DFT results

vdW-DF-C09 predicts that MgW₄AlC₂ [P-6m2] has a formation energy from the elements of 0.06 eV/atom.

DFT (LDA) gives GaAlAsBi [P3m1] (remark: doubtful: it includes the strain energy of another functional's geometry) a formation energy from the elements of -0.08 eV/atom.

DFT-PBEsol gives Rb₂CdZnF₆ [Fm-3m] a formation energy from the elements of -2.50 eV/atom.

DFT-HSE06 predicts that BaSrCuSb₂ [Cmc2₁] has a formation energy from the elements of -0.81 eV/atom.

DFT-HSE06 gives Fr2RbBiH5F [I4mm] a formation energy from the elements of -0.41 eV/atom.

DFT-PBEsol gives Mo2Ru3Ni [P-6m2] a formation energy from the elements of 0.10 eV/atom.

DFT (LDA) gives TaNiCo₄ [F-43m] (remark: doubtful: it includes the strain energy of another functional's geometry) a formation energy from the elements of -0.10 eV/atom.

DFT-PBEsol predicts that RuCuAl₂ [Fm-3m] has a formation energy from the elements of -0.43 eV/atom.

DFT-PBEsol predicts that ZnCdSSe [Pmc21] has a formation energy from the elements of -0.67 eV/atom.

DFT-HSE06 predicts that AgAuZnSiSe₄ [I-4] has a formation energy from the elements of -0.40 eV/atom.

DFT (LDA) predicts that Hg₃PbS₄ [P-43m] has a formation energy from the elements of -0.35 eV/atom.

r2SCAN+D3(BJ) predicts that ZnCdAl2Cl8 [P1] has a formation energy from the elements of -1.56 eV/atom.

DFT-r2SCAN gives MgBe₂S₃ [Cc] a formation energy from the elements of -1.32 eV/atom.

rev-vdW-DF2 gives Hg₅Zn₂S₇ [I-4m2] a formation energy from the elements of -0.40 eV/atom.

DFT (LDA) gives Sc2NS [P63/mmc] a formation energy from the elements of -2.23 eV/atom.

PET-OMAD-S (machine-learned potential) predicts that Cs2MgSiS4 [I-42m] has a formation energy from the elements of -1.17 eV/atom.

r2SCAN+rVV10 predicts that CsKSn2O3 [C2] has a formation energy from the elements of -1.61 eV/atom.

DFT-PBEsol predicts that TaHfMo2P4 [Amm2] has a formation energy from the elements of -0.92 eV/atom.

r2SCAN+D3(BJ) gives TaRh₂Cu [Fm-3m] a formation energy from the elements of -0.49 eV/atom.

DFT-HSE06 predicts that Ca₂LaLu [P4mm] has a formation energy from the elements of 0.05 eV/atom.

DFT-PBEsol gives Ba₂AgN [R3m] a formation energy from the elements of -0.34 eV/atom.

PET-OMat-S (machine-learned potential) predicts that W2V4C5Si [P3m1] has a formation energy from the elements of -0.21 eV/atom.

r2SCAN+SOC gives B2NP [R3m] a formation energy from the elements of -0.37 eV/atom.

DFT-PBEsol gives Sr2Ca2Cd2As2SbP [Cm] a formation energy from the elements of -0.93 eV/atom.